{"formula": "LiCoMn3O8", "sg": "P213", "xc": "r2SCAN+U", "magnetization M [μ_B/atom]": 0.69}
{"formula": "monoclinic Co3P4", "sg": "C2/m", "xc": "r2SCAN+rVV10", "magnetization M [μ_B/atom]": 0.00}
{"formula": "monoclinic iron phosphate", "sg": "C2", "xc": "r2SCAN+U", "magnetization M [μ_B/atom]": 0.00}
{"formula": "monoclinic copper zirconate", "sg": "P2_1", "xc": "r²SCAN", "magnetization M [μ_B/atom]": 0.00}
{"formula": "monoclinic HfInN3Zn", "sg": "Pm", "xc": "r²SCAN", "remark": "the magnetic order is undecided", "magnetization M [μ_B/atom]": 0.01}
{"formula": "CaTcO3", "sg": "Pnma", "xc": "r²SCAN", "magnetization M [μ_B/atom]": 0.00}
{"formula": "K4Ag3SnF14", "sg": "R-3m", "xc": "r²SCAN", "magnetization M [μ_B/atom]": 0.00}
{"formula": "triclinic Ir2O7V", "sg": "P-1", "xc": "r2SCAN+rVV10", "magnetization M [μ_B/atom]": 0.00}
{"formula": "tetragonal FMoO2", "sg": "P4/mbm", "xc": "r2SCAN+rVV10", "magnetization M [μ_B/atom]": 0.00}
{"formula": "trigonal BaO4Zn3", "sg": "P3_121", "xc": "r²SCAN", "magnetization M [μ_B/atom]": 0.00}
{"formula": "Ca2Tc3O8", "sg": "C2/m", "xc": "HSE06", "magnetization M [μ_B/atom]": 0.00}
{"formula": "MgCoS2", "sg": "P63/mmc", "xc": "r2SCAN+rVV10", "magnetization M [μ_B/atom]": 0.00}
{"formula": "monoclinic MnS6SiW", "sg": "Pc", "xc": "r2SCAN+rVV10", "magnetization M [μ_B/atom]": 0.00}
{"formula": "SrNbWO6", "sg": "P42/mmc", "xc": "r²SCAN", "magnetization M [μ_B/atom]": 0.00}
{"formula": "orthorhombic CdHg2S2Se", "sg": "Cmc2_1", "xc": "r2SCAN+rVV10", "magnetization M [μ_B/atom]": 0.00}
{"formula": "Ru2WO6", "sg": "P321", "xc": "r²SCAN", "magnetization M [μ_B/atom]": 0.22}
{"formula": "triclinic Cu2NiS6W", "sg": "P1", "xc": "r2SCAN+rVV10", "magnetization M [μ_B/atom]": 0.00}
{"formula": "VNi2Bi", "sg": "P63/mmc", "xc": "r²SCAN", "magnetization M [μ_B/atom]": 0.00}
{"formula": "hexagonal Cr2GeZn", "sg": "P6_3/mmc", "xc": "r²SCAN", "magnetization M [μ_B/atom]": 0.00}
{"formula": "triclinic F7FeRe", "sg": "P-1", "xc": "r2SCAN+U+rVV10", "magnetization M [μ_B/atom]": 0.00}
{"formula": "tetragonal lithium thulium oxide", "sg": "I4_1/amd", "xc": "r²SCAN", "remark": "4f moments left out", "magnetization M [μ_B/atom]": 0.00}
{"formula": "monoclinic AgAlO6Ti2", "sg": "Pm", "xc": "r²SCAN", "magnetization M [μ_B/atom]": 0.00}
{"formula": "rhombohedral Bi2Ru2SiSr", "sg": "R-3m", "xc": "r²SCAN", "magnetization M [μ_B/atom]": 0.00}
{"formula": "orthorhombic Cu2Ga5NO2", "sg": "Cmm2", "xc": "r²SCAN", "magnetization M [μ_B/atom]": 0.00}
{"formula": "tetragonal Fe2S8SiZn3", "sg": "P-4", "xc": "r²SCAN", "magnetization M [μ_B/atom]": 0.00}
{"formula": "hexagonal N3SnSr2Y", "sg": "P6_3mc", "xc": "r²SCAN", "magnetization M [μ_B/atom]": 0.00}
{"formula": "orthorhombic AlBa2N3Ni", "sg": "Pbca", "xc": "r²SCAN", "magnetization M [μ_B/atom]": 0.00}
{"formula": "cubic BeNb6Sn", "sg": "Pm-3", "xc": "r²SCAN", "magnetization M [μ_B/atom]": 0.00}
{"formula": "Bi2RuO7", "sg": "C2/c", "xc": "r2SCAN+rVV10", "magnetization M [μ_B/atom]": 0.00}
{"formula": "triclinic Al2O5Sn", "sg": "P-1", "xc": "r2SCAN+rVV10", "magnetization M [μ_B/atom]": 0.00}
{"formula": "monoclinic Nb4Ni5Si3", "sg": "P2_1/m", "xc": "r²SCAN", "magnetization M [μ_B/atom]": 0.27}
{"formula": "tetragonal Hg2InLiS4", "sg": "I-4", "xc": "r2SCAN+rVV10", "magnetization M [μ_B/atom]": 0.00}